Calculated properties

Q: What does r2SCAN give for intermetallic Ti₃Cu₂Hg₂Zn₂ (I4/mmm)?
A: The mean atomic volume is 16 Å³/atom.

Task: estimate the r2SCAN+U result for the copper hafnium tantalum oxide Cu₃HfTa₃O₁₁ (R3̄c).
Answer: mean atomic volume 12 Å³/atom